Computed values

Formula; Space group; System; Theory; Remark; Result
α-Sr3(PO4)2; R-3m; holes; HSE06 with spin–orbit coupling; -; "Seebeck coefficient at 600 K (doping 1e+18 per cm³) 784 μV/K; Seebeck coefficient at 600 K (doping 1e+19 per cm³) 586 μV/K; Seebeck coefficient at 600 K (doping 1e+20 per cm³) 388 μV/K; Seebeck coefficient at 600 K (doping 1e+21 per cm³) 198 μV/K"
Ag2Mg2O6Te; C2/m; electrons; HSE06 with spin–orbit coupling; -; "Seebeck coefficient at 600 K (doping 1e+18 per cm³) -499 μV/K; Seebeck coefficient at 600 K (doping 1e+19 per cm³) -303 μV/K; Seebeck coefficient at 600 K (doping 1e+20 per cm³) -128 μV/K"
pyrochlore yttrium pyrogermanate; -; electrons; HSE06 with spin–orbit coupling; -; "Seebeck coefficient at 600 K (doping 1e+18 per cm³) -443 μV/K; Seebeck coefficient at 600 K (doping 1e+19 per cm³) -249 μV/K; Seebeck coefficient at 600 K (doping 1e+20 per cm³) -91 μV/K"
W2MoS6; P3m1; electrons; r2SCAN with spin–orbit coupling; The undoped crystal's own electrons and holes change the coefficient by 10 μV/K or more up to 10¹⁸ per cm³ at 900 K, and the second set's often at heavier doping and lower temperature too. Those values hang on the gap, and on giving electrons and holes the same relaxation time. r2SCAN usually makes a gap too narrow. HSE06 gives these bands a gap of 1.35 eV; "Seebeck coefficient at 600 K (doping 1e+18 per cm³) -627 μV/K; Seebeck coefficient at 600 K (doping 1e+19 per cm³) -430 μV/K; Seebeck coefficient at 600 K (doping 1e+20 per cm³) -244 μV/K; Seebeck coefficient at 600 K (doping 1e+21 per cm³) -108 μV/K"
N2O3Zr3; Cmcm; holes; r2SCAN with spin–orbit coupling; -; "Seebeck coefficient at 600 K (doping 1e+18 per cm³) 775 μV/K; Seebeck coefficient at 600 K (doping 1e+19 per cm³) 577 μV/K; Seebeck coefficient at 600 K (doping 1e+20 per cm³) 381 μV/K; Seebeck coefficient at 600 K (doping 1e+21 per cm³) 198 μV/K"
Ba2FO3Y; P4/nmm; holes; HSE06 with spin–orbit coupling; -; "Seebeck coefficient at 600 K (doping 1e+18 per cm³) 754 μV/K; Seebeck coefficient at 600 K (doping 1e+19 per cm³) 556 μV/K; Seebeck coefficient at 600 K (doping 1e+20 per cm³) 362 μV/K; Seebeck coefficient at 600 K (doping 1e+21 per cm³) 191 μV/K"
Sr5Bi3F; I4/mcm; holes; HSE06 with spin–orbit coupling; -; "Seebeck coefficient at 600 K (doping 1e+18 per cm³) 44 μV/K; Seebeck coefficient at 600 K (doping 1e+19 per cm³) 155 μV/K; Seebeck coefficient at 600 K (doping 1e+20 per cm³) 88 μV/K"
buetschliite (C2CaK2O6); -; holes; HSE06 with spin–orbit coupling; -; "Seebeck coefficient at 600 K (doping 1e+18 per cm³) 731 μV/K; Seebeck coefficient at 600 K (doping 1e+19 per cm³) 532 μV/K; Seebeck coefficient at 600 K (doping 1e+20 per cm³) 336 μV/K; Seebeck coefficient at 600 K (doping 1e+21 per cm³) 155 μV/K"
BiInS4Zn; Imma; electrons; r2SCAN with spin–orbit coupling; The undoped crystal's own electrons and holes change the coefficient by 10 μV/K or more up to 10¹⁸ per cm³ at 900 K, and the second set's often at heavier doping and lower temperature too. Those values hang on the gap, and on giving electrons and holes the same relaxation time. r2SCAN usually makes a gap too narrow. HSE06 gives these bands a gap of 1.20 eV; "Seebeck coefficient at 600 K (doping 1e+18 per cm³) -407 μV/K; Seebeck coefficient at 600 K (doping 1e+19 per cm³) -217 μV/K; Seebeck coefficient at 600 K (doping 1e+20 per cm³) -86 μV/K"
MgIn2O4; P4122; electrons; HSE06 with spin–orbit coupling; -; "Seebeck coefficient at 600 K (doping 1e+18 per cm³) -413 μV/K; Seebeck coefficient at 600 K (doping 1e+19 per cm³) -222 μV/K; Seebeck coefficient at 600 K (doping 1e+20 per cm³) -75 μV/K"
AuLaSeSrTe2; Cmcm; holes; r2SCAN with spin–orbit coupling; The undoped crystal's own electrons and holes change the coefficient by 10 μV/K or more up to 10¹⁸ per cm³ at 900 K, and the second set's often at heavier doping and lower temperature too. Those values hang on the gap, and on giving electrons and holes the same relaxation time. r2SCAN usually makes a gap too narrow. HSE06 gives these bands a gap of 1.34 eV; "Seebeck coefficient at 600 K (doping 1e+18 per cm³) 560 μV/K; Seebeck coefficient at 600 K (doping 1e+19 per cm³) 366 μV/K; Seebeck coefficient at 600 K (doping 1e+20 per cm³) 192 μV/K; Seebeck coefficient at 600 K (doping 1e+21 per cm³) 71 μV/K"
LiNSr; P4_2/mmc; holes; HSE06 with spin–orbit coupling; -; "Seebeck coefficient at 600 K (doping 1e+18 per cm³) 658 μV/K; Seebeck coefficient at 600 K (doping 1e+19 per cm³) 460 μV/K; Seebeck coefficient at 600 K (doping 1e+20 per cm³) 266 μV/K; Seebeck coefficient at 600 K (doping 1e+21 per cm³) 104 μV/K"
SrBiGaO5; C2/c; holes; HSE06 with spin–orbit coupling; -; "Seebeck coefficient at 600 K (doping 1e+18 per cm³) 751 μV/K; Seebeck coefficient at 600 K (doping 1e+19 per cm³) 552 μV/K; Seebeck coefficient at 600 K (doping 1e+20 per cm³) 354 μV/K; Seebeck coefficient at 600 K (doping 1e+21 per cm³) 162 μV/K"
ordered W0.25Mo0.75Te1.5Se0.5; P-6m2; holes; r2SCAN with spin–orbit coupling; The undoped crystal's own electrons and holes change the coefficient by 10 μV/K or more up to 10¹⁹ per cm³ at 600 K and up to 10²⁰ at 900 K, and the second set's often at heavier doping and lower temperature too. Those values, of which some even have their sign reversed, hang on the gap, and on giving electrons and holes the same relaxation time. r2SCAN usually makes a gap too narrow; "Seebeck coefficient at 600 K (doping 1e+18 per cm³) -51 μV/K; Seebeck coefficient at 600 K (doping 1e+19 per cm³) 385 μV/K; Seebeck coefficient at 600 K (doping 1e+20 per cm³) 253 μV/K; Seebeck coefficient at 600 K (doping 1e+21 per cm³) 107 μV/K"
Ti2FeNiSb2; R3m; holes; HSE06 with spin–orbit coupling; -; "Seebeck coefficient at 600 K (doping 1e+18 per cm³) 769 μV/K; Seebeck coefficient at 600 K (doping 1e+19 per cm³) 571 μV/K; Seebeck coefficient at 600 K (doping 1e+20 per cm³) 375 μV/K; Seebeck coefficient at 600 K (doping 1e+21 per cm³) 196 μV/K"
HgCd2O3; R-3m; holes; HSE06 with spin–orbit coupling; -; "Seebeck coefficient at 600 K (doping 1e+18 per cm³) 794 μV/K; Seebeck coefficient at 600 K (doping 1e+19 per cm³) 596 μV/K; Seebeck coefficient at 600 K (doping 1e+20 per cm³) 397 μV/K; Seebeck coefficient at 600 K (doping 1e+21 per cm³) 201 μV/K"
lanthanum hafnate; Cmc2_1; electrons; HSE06 with spin–orbit coupling; -; "Seebeck coefficient at 600 K (doping 1e+18 per cm³) -624 μV/K; Seebeck coefficient at 600 K (doping 1e+19 per cm³) -426 μV/K; Seebeck coefficient at 600 K (doping 1e+20 per cm³) -229 μV/K; Seebeck coefficient at 600 K (doping 1e+21 per cm³) -54 μV/K"
silver(I) arsenate; R3c; electrons; r2SCAN with spin–orbit coupling; The undoped crystal's own electrons and holes change the coefficient by 10 μV/K or more up to 10¹⁹ per cm³ at 600 K and up to 10¹⁹ at 900 K, and the second set's often at heavier doping and lower temperature too. Those values hang on the gap, and on giving electrons and holes the same relaxation time. r2SCAN usually makes a gap too narrow. HSE06 gives these bands a gap of 1.40 eV; "Seebeck coefficient at 600 K (doping 1e+18 per cm³) -262 μV/K; Seebeck coefficient at 600 K (doping 1e+19 per cm³) -258 μV/K; Seebeck coefficient at 600 K (doping 1e+20 per cm³) -110 μV/K"
BiScSe3; R3m; electrons; HSE06 with spin–orbit coupling; -; "Seebeck coefficient at 600 K (doping 1e+18 per cm³) -472 μV/K; Seebeck coefficient at 600 K (doping 1e+19 per cm³) -283 μV/K; Seebeck coefficient at 600 K (doping 1e+20 per cm³) -127 μV/K"
Ga2Ge2O7; C2/m; holes; r2SCAN with spin–orbit coupling; -; "Seebeck coefficient at 600 K (doping 1e+18 per cm³) 820 μV/K; Seebeck coefficient at 600 K (doping 1e+19 per cm³) 622 μV/K; Seebeck coefficient at 600 K (doping 1e+20 per cm³) 425 μV/K; Seebeck coefficient at 600 K (doping 1e+21 per cm³) 234 μV/K"
Bi2Te3-type indium(III) telluride; -; electrons; r2SCAN with spin–orbit coupling; The undoped crystal's own electrons and holes change the coefficient by 10 μV/K or more up to 10²¹ per cm³ at 300 K, up to 10²¹ at 600 K and up to 10²¹ at 900 K, and the second set's often at heavier doping and lower temperature too. Those values, of which some even have their sign reversed, hang on the overlap, and on giving electrons and holes the same relaxation time. r2SCAN can close a real gap. HSE06 gives these bands no gap; "Seebeck coefficient at 600 K (doping 1e+18 per cm³) 5 μV/K; Seebeck coefficient at 600 K (doping 1e+19 per cm³) 5 μV/K; Seebeck coefficient at 600 K (doping 1e+20 per cm³) 4 μV/K; Seebeck coefficient at 600 K (doping 1e+21 per cm³) -7 μV/K"
Cd2SeTe2Zn; Cmc2_1; electrons; r2SCAN with spin–orbit coupling; -; "Seebeck coefficient at 600 K (doping 1e+18 per cm³) -298 μV/K; Seebeck coefficient at 600 K (doping 1e+19 per cm³) -127 μV/K"
terbium disulfide; P2_1/c; electrons; HSE06; -; "Seebeck coefficient at 600 K (doping 1e+18 per cm³) -452 μV/K; Seebeck coefficient at 600 K (doping 1e+19 per cm³) -258 μV/K; Seebeck coefficient at 600 K (doping 1e+20 per cm³) -96 μV/K"
NSbSr3; P6_3/mmc; electrons; r2SCAN with spin–orbit coupling; -; "Seebeck coefficient at 600 K (doping 1e+18 per cm³) -597 μV/K; Seebeck coefficient at 600 K (doping 1e+19 per cm³) -400 μV/K; Seebeck coefficient at 600 K (doping 1e+20 per cm³) -212 μV/K; Seebeck coefficient at 600 K (doping 1e+21 per cm³) -72 μV/K"